Computed values

Ge-I(111) slab, 9.9 Å film, hydrogen-capped by PBEsol -> centre-to-centre vertical distance between the film's highest and lowest atoms other than hydrogen 7.279 Å, d_min (non-H atoms only) 2.449 Å
ZrSSe (P3m1), neutral sulfur vacancy (V_S) (site 1 of 3), 36-atom cell by r²SCAN+rVV10 (remark: doubtful: the moment doesn't fit the electron count, so bands are partly filled on this k-mesh) -> M_tot per cell 1.777 μB, maximum spin magnetic moment on a single atom 0.191 μB
PtNi3Al4 (P4/mmm), neutral aluminum vacancy (V_Al) (13-fold site), 32-atom cell, from the pure elements by PET-OMat-S (machine-learned potential) -> formation energy E_f 1.8 eV
cubic perovskite CsCdF3 (Pm-3m) by r2SCAN -> calculated largest gap near EF 3.976 eV, calculated electronic gap between occupied and empty levels 3.976 eV
WPb2 (P6222), (11-20) surface, 10.2 Å film by PBE -> E_vac − EF 3.8 eV
Sn2GeZnO4 (Pm), two-dimensional (2D) nanosheet, 1 layer by HSE06@PBE (remark: doubtful) -> ionization energy 5.6 eV
ordered Ge0.5Si0.5O2(100) slab (Pmn21), 7.0 Å film by PBE0@PBE -> electron affinity 5.1 eV
Ca2NI(11-20) slab (R-3m), 5.6 Å film by HSE06@PBE -> calculated electronic band gap 1.5 eV